First-principles data

Crystal & Symmetry & Method & Nearest-neighbour bond length d(Pd–O) [Å] & Nearest-neighbour bond length d(Na–O) [Å] \\
\hline
Na2PdO3 & C2/m & r2SCAN meta-GGA & 2.04 & 2.24 \\